{"formula": "Lu6HfO11", "sg": "Cmc21", "xc": "PBE0", "static dielectric constant": 10.7}
{"formula": "Ba8Hf3Zr5O24", "sg": "Pm-3m", "xc": "r²SCAN", "static dielectric constant": 46.8}
{"formula": "NbO(PO4)", "sg": "Cc", "xc": "r²SCAN", "static dielectric constant": 12.2}
{"formula": "RbHfF5", "sg": "P-1", "xc": "PBE0", "static dielectric constant": 9.3}